Calculated properties

Formula; Symmetry; Case; Theory; Remark; Result
the reaction HCl* → Cl* + H* on Si-terminated CoSi2(111) precovered with 5.4 N per nm²; -; 1.12 nm² cell; rev-vdW-DF2; "the surface itself rearranges; counts from the reactant's rearranged layer; may include a further rebuilding of the surface; the layer is metastable"; "d(Cl–H) at the transition state for the bond being cleaved 1.48 Å; ν‡ (magnitude of the imaginary frequency, fixed slab) 519 cm^-1; Bader charge on the adsorbate in the transition state (net) -0.20 e; change in forward activation energy on including zero-point energy -0.09 eV"
a-GaZnO (Ga:Zn = 5:1); -; "Ga atom (bonded to 4 O; 3.55 Å from the defect) at an O vacancy (charge +2; the missing O was bonded to 3 Ga; nearest metals Ga at 2.0 Å, Ga at 2.2 Å, Ga at 2.2 Å, Ga at 3.1 Å and Ga at 3.6 Å)"; LAK on r2SCAN geometries; "such values missed their lab check; a learned potential made the glass"; ⁷¹Ga quadrupole coupling constant (C_Q) 21.4 MHz
Cu substituting for Ti at the Σ5 (310)[001] symmetric tilt grain boundary in rock-salt TiN; -; substituting for Ti 3.3 Å from the boundary plane, one solute atom per 0.57 nm²; DFT-r2SCAN; not checked against measurements; solute segregation energy, referenced to a substitutional site in bulk TiN (negative values favour segregation) -0.16 eV
the first transition state in the aqueous cleavage of the Si-C bond of Si(OH)3-CH2Si(OH)3 (a cluster model of SiC or SiCO) by water; -; "3 further explicit waters, in pure water, associative path; at this point: Si-O forms and 2 H transfers"; B3LYP-D4/C-PCM; -; "Si-C bond distance (bond to the leaving group) 1.898 Å; magnitude of the imaginary vibrational frequency 616 cm^-1; internuclear distance of the nascent Si–O bond 1.820 Å; angle θ between the incipient bond and the bond to the leaving group (LG) 92 °"
F-terminated Si(100)-(2×1) (one F per dimer atom); -; one impact of a neutral 15 eV Ar atom, θin = 0°, aimed 0.1 Å from the midpoint of the largest gap between the top atoms, along a line 1.89 Å from Si 1.2 Å deeper than the top and 0.15 Å from Si 2.5 Å deeper than the top, surface at 0 K; r2SCAN+rVV10 on r2SCAN geometries; "not checked against measurements; one trajectory, not a mean"; residual energy change ΔE (relaxed slab and departed species at rest minus unperturbed slab and free projectile) 5.66 eV
SiH3CH3(ads) → CH3(ads) + SiH3(ads) on Si-terminated MoSi2(112) (tetragonal phase) precovered with 16.9×10¹⁴ F atoms/cm²; -; 1.24 nm² of surface per periodic cell; harmonic transition-state theory on r2SCAN+rVV10//rev-vdW-DF2; "the same calculation in rev-vdW-DF2 missed its lab check on clean surfaces' barriers; the surface itself rearranges; the layer rearranges into a higher form than its reference, and a lower one may exist; the layer has a lower arrangement that the search missed; may include a further rebuilding of the surface"; log10(k_rev/s⁻¹) at 300 °C, per site at unit coverages -11.9
pristine W(100); -; one impact of a neutral 25 eV He atom, incidence along the surface normal, impact parameters of 1.16 Å and 1.63 Å with respect to two first-layer W atoms, surface temperature 0 K, depth counted downward from the top host atom; r2SCAN molecular dynamics; one trajectory, not a mean; projectile depth d(t = 400 fs) 3.47 Å
OH⁻-induced rupture of the Si–F bond of Si(OH)3-F in aqueous media; -; 1 further explicit water, etchant at 1 mol/L, associative path; ωB97M-V/C-PCM//B3LYP-D4; "this method missed its lab check; with so few waters the barrier may be far off"; "activation free energy at 25 °C (largest rise from the reactants or any earlier minimum) 40.1 kJ/mol; common logarithm of the transition-state theory (TST) rate per bond per second in 1 molar etchant at 25 °C 5.8"
HfZrO4; Pc; N on O's site next to N on O's site, polar orthorhombic phase, Hf and Zr in alternate (001) planes, charge +1, spin 1/2, on the O site with 1 Hf and 2 Zr at a mean 2.11 Å and the O site with 1 Hf and 2 Zr at a mean 2.11 Å, about C1 symmetry, nucleus: Zr with 6 O at 2.11 to 2.34 Å and 1 N at 2.19 Å, 3.03 Å from the atom with the most spin; r2SCAN on HSE06 geometries; "the isotropic part is numerically unsure by about 3 MHz; the isotropic part lacks core polarization; in a test radical the isotropic part was over 25% off the all-electron value"; isotropic component of the ⁹¹Zr hyperfine tensor -53.2 MHz
layered hexagonal phase of GaN containing magnesium at 4.17% and tin at 4.17% of the cation sites, constrained to stay flat; -; unstressed, disorder represented by a single Ga44Mg2Sn2N48 quasirandom cell; DFT (LDA); not checked against measurements; energy above the wurtzite phase 447.0 meV per formula unit
the aqueous reaction H3PO4 + Si(OH)3(OSi(OH)(OSi(OH)3)2) → Si(OH)(OSi(OH)3)2(OP(O)(OH)2) + Si(OH)4; -; undissociated molecules at 1 mol/L in pure water, no explicit solvent; ωB97M-V/SMD//B3LYP-D4; checked against only a few measurements; "ΔG at 25 °C 2.8 kJ/mol; reaction energy (electronic, no ZPE or thermal corrections) 3.3 kJ/mol"
gaseous Mn(CH3)Cp; -; -; ωB97X-D3(BJ); -; molecular dipole moment 0.77 D
gaseous Nb(O)Et3; -; name: triethyloxoniobium; ωB97M-V//ωB97X-D3(BJ); -; "C 2p AO contribution to the ionized MO (vertical ionization) 60 %; Nb 4d AO contribution to the ionized MO (vertical ionization) 17 %; H 1s AO contribution to the ionized MO (vertical ionization) 12 %; O 2p AO contribution to the ionized MO (vertical ionization) 4 %; r_rms of the orbital vacated on vertical ionisation 1.6 Å"
CHCHCCHCH2CHC* + O* → CCHCH2CHCCHC* + OH* on Pt(111); -; -; optB88-vdW//rev-vdW-DF2; not checked against measurements; reaction energy with each species adsorbed separately 0.29 eV
rhombohedral Sb2Te3; R-3m; Ni on Sb's site, in the growth that favours it most, with chemical potentials relative to the elements of -0.52 eV for Ni and -0.17 eV for Sb; r2SCAN+rVV10 with HSE06 band edges; "an unsure finite-size correction; not checked against measurements"; "defect formation energy ΔHD,q (q = -1, EF = EV) 0.88 eV; defect formation energy ΔHD,q (q = -2, EF = EV) 1.37 eV; defect formation energy ΔHD,q (q = -3, EF = EV) 1.72 eV; formation energy with the Fermi level at midgap 0.66 eV"
non-crystalline In–Ga–Zn oxide with [In]:[Ga]:[Zn] = 3:1:2; -; "In atom (bonded to 5 O; 3.99 Å from the defect) at interstitial H (charge +1; as a hydroxyl; nearest metals Zn at 2.3 Å, Zn at 2.5 Å, Zn at 2.8 Å, Ga at 3.1 Å and Zn at 3.1 Å)"; DFT-r2SCAN; "such values missed their lab check, which had only other elements; a learned potential made the glass"; "QCC C_Q for In-115 -158 MHz; asymmetry parameter η of the electric field gradient tensor 0.62"